Simulation summary

BaSrIr4CuSb3 [I2_12_12_1, no. 24] | r2SCAN meta-GGA | formation enthalpy -0.48 eV per atom
Al2Ga2PAs2Sb [P1, no. 1] | DFT (PBEsol) | formation enthalpy -0.31 eV per atom